Simulation summary

r2SCAN meta-GGA gives FeCo2B (Pnma, no. 62) (under biaxial strain of +2.4% in the (010) plane) a density of states within about 0.4 eV of the Fermi energy of 0.676 states/eV per atom, a spin polarization ratio near the Fermi energy of -57.32 %, a maximum local spin moment of 2.926 Bohr magnetons, an E(ε) − E(0) of 11.29 meV/atom and a ⟨σ∥⟩ (tension positive) of 7.724 GPa.
MS0 predicts that ordered Mg0.25Hg0.75S (R3m, no. 160) (under biaxial strain of +0.8% in the (0001) plane) has a calculated lowest direct band-gap energy E_dir of 0.258 eV.
DFT-LDA gives NaRhSe2 (R-3m) a reciprocal of the direction-averaged inverse hole effective mass of 1.497 m₀.
r²SCAN+SOC gives Nb3GaN (Cmcm, no. 63) a density of states within about 0.2 eV of the Fermi energy of 0.465 states/eV per atom.